Calculated properties

compound & space group & system & theory & cleaving energy [J/m2] \\
\hline
Br1 H2 Lu1 & R-3m, no. 166 & 2D sheet, 2-layer & r²SCAN+D3(BJ) & 0.28 \\